DFT results

pristine GaN(10-10), ordered monolayer of the thiol C2H6S (R-SH → RS* + H*, R = ethyl, H* on a surface anion), packing density 3.04 molecules/nm², 1 per supercell by BEEF-vdW on rev-vdW-DF2 geometries (remark: not checked against measurements) → average reaction energy per adsorbate (uncoated surface and gas as reference, negative = favourable) -2.57 eV
clean wz-ZnO(10-10) surface, ordered monolayer of the sulfonic acid C8H18O3S (R-SO3H → RSO3* + H*, R = octyl, H* on a surface anion), packing density 2.98 molecules/nm², 1 per supercell by rev-vdW-DF2 (remark: not checked against measurements) → average reaction energy per adsorbate (uncoated surface and gas as reference, negative = favourable) -3.34 eV, area-normalised energy of reaction between the uncoated substrate and the vapour (negative when exothermic) -10.0 eV/nm²
pristine Cu(100), ordered monolayer of the carboxylic acid C12H22O2 (R-COOH → RCOO* + ½ H2, R = undec-10-enyl), packing density 3.94 molecules/nm², 1 per supercell by rev-vdW-DF2 (remark: not checked against measurements) → average reaction energy per adsorbate (uncoated surface and gas as reference, negative = favourable) -1.72 eV, area-normalised energy of reaction between the uncoated substrate and the vapour (negative when exothermic) -6.8 eV/nm², bare-surface work function Φ0 4.84 eV
pristine (110) surface of rutile GeO2, ordered monolayer of the sulfonic acid C10H5F17O3S (R-SO3H → RSO3* + H*, R = 1H,1H,2H,2H-perfluorodecyl, H* on a surface anion), packing density 2.8 molecules/nm², 1 per supercell by rev-vdW-DF2 (remark: not checked against measurements; sensitive to the slab's thickness) → average reaction energy per adsorbate (uncoated surface and gas as reference, negative = favourable) -2.96 eV, area-normalised energy of reaction between the uncoated substrate and the vapour (negative when exothermic) -8.3 eV/nm²
pristine (110) surface of rutile SnO2, ordered monolayer of the alcohol C18H38O (R-OH → RO* + H*, R = octadecyl, H* on a surface anion), packing density 3.11 molecules/nm², 2 per supercell by optB88-vdW on rev-vdW-DF2 geometries (remark: not checked against measurements; sensitive to the slab's thickness) → average reaction energy per adsorbate (uncoated surface and gas as reference, negative = favourable) -3.84 eV
pristine Rh(111), ordered monolayer of the sulfonic acid C4H10O3S (R-SO3H → RSO3* + ½ H2, R = butyl), packing density 3.22 molecules/nm², 1 per supercell by BEEF-vdW on rev-vdW-DF2 geometries (remark: not checked against measurements) → average reaction energy per adsorbate (uncoated surface and gas as reference, negative = favourable) -0.92 eV, bare-surface work function Φ0 5.37 eV
hydroxylated monoclinic HfO2(001), with 7.6 bridging OH per nm², ordered monolayer of the silanetriol C4H12O3Si (O-H* + R-Si(OH)3 → O-Si(OH)2R* + H2O, R = butyl), 3.79 molecules per nm², 1 per cell by optB88-vdW on rev-vdW-DF2 geometries (remark: not checked against measurements; the silanes aren't cross-linked) → average reaction energy per adsorbate (uncoated surface and gas as reference, negative = favourable) -1.53 eV
pristine RuAl(110), ordered monolayer of the alkyne C14H26 (R-C≡CH → RCC* + ½ H2, R = dodecyl), packing density 5.32 molecules/nm², 2 per supercell by optB88-vdW on rev-vdW-DF2 geometries (remark: not checked against measurements; r2SCAN+rVV10's magnetism here may be an artefact) → average reaction energy per adsorbate (uncoated surface and gas as reference, negative = favourable) -3.19 eV
bare TiC(100), ordered monolayer of the thiol C4H10S (R-SH → RS* + ½ H2, R = butyl), 5.36 molecules per nm², 1 per cell by rev-vdW-DF2 (remark: not checked against measurements) → average reaction energy per adsorbate (uncoated surface and gas as reference, negative = favourable) -0.96 eV, area-normalised energy of reaction between the uncoated substrate and the vapour (negative when exothermic) -5.1 eV/nm², bare-surface work function Φ0 4.69 eV
pristine Co(0001), ordered monolayer of the phosphonic acid C11H26NO3P (R-PO(OH)2 → RPO3H* + ½ H2, R = 11-aminoundecyl), packing density 3.81 molecules/nm², 1 per supercell by r²SCAN+rVV10 on rev-vdW-DF2 geometries (remark: not checked against measurements) → average reaction energy per adsorbate (uncoated surface and gas as reference, negative = favourable) -2.84 eV, bare-surface work function Φ0 5.12 eV
bare Au(111), ordered monolayer of the amine C12H27N (R-NH2 → RNH2*, R = dodecyl), 3.92 molecules per nm², 2 per cell by rev-vdW-DF2 (remark: not checked against measurements; without the herringbone reconstruction) → average reaction energy per adsorbate (uncoated surface and gas as reference, negative = favourable) -1.47 eV, area-normalised energy of reaction between the uncoated substrate and the vapour (negative when exothermic) -5.8 eV/nm², bare-surface work function Φ0 5.49 eV
pristine Pd(111), ordered monolayer of the carboxylic acid C9H18O2 (R-COOH → RCOO* + ½ H2, R = octyl), packing density 5.09 molecules/nm², 1 per supercell by BEEF-vdW on rev-vdW-DF2 geometries (remark: not checked against measurements; r2SCAN+rVV10's magnetism here may be an artefact) → average reaction energy per adsorbate (uncoated surface and gas as reference, negative = favourable) -0.36 eV, bare-surface work function Φ0 5.48 eV
pristine Ta(110), ordered monolayer of the alcohol C12H26O (R-OH → RO* + ½ H2, R = dodecyl), packing density 4.35 molecules/nm², 1 per supercell by rev-vdW-DF2 (remark: not checked against measurements) → average reaction energy per adsorbate (uncoated surface and gas as reference, negative = favourable) -3.13 eV, area-normalised energy of reaction between the uncoated substrate and the vapour (negative when exothermic) -13.6 eV/nm², bare-surface work function Φ0 4.98 eV
pristine Pt(111), ordered monolayer of the alkyne C10H18 (R-C≡CH → RCC* + ½ H2, R = octyl), packing density 3.75 molecules/nm², 1 per supercell by BEEF-vdW on rev-vdW-DF2 geometries (remark: not checked against measurements) → average reaction energy per adsorbate (uncoated surface and gas as reference, negative = favourable) -1.22 eV, bare-surface work function Φ0 5.92 eV